First-principles data

formula, system, functional, remark, log10 of the first-order rate constant for desorption of the gaseous product in s⁻¹ at 250 °C, log10 of the reaction probability per surface collision at 250 °C
non-crystalline SiO2 with 4.1 surface OH groups per square nanometer, "reaction O-H* + HfCpCl3 → O-Hf(C5H5)Cl2* + HCl (HfCpCl3 = trichloro(cyclopentadienyl)hafnium) at a full inhibitor layer of acetic acid (bound by AcOH + OH* → C2H3O2* + H2O; 3.4 per nm²), less one molecule per cell,, supercell area 1.45 nm², p_gas = 10 Pa", transition-state theory on r²SCAN+rVV10, not checked against measurements; one patch of a glass that a learned potential made; the slab has a lower form; with estimated vibrations, 11.9, -2.6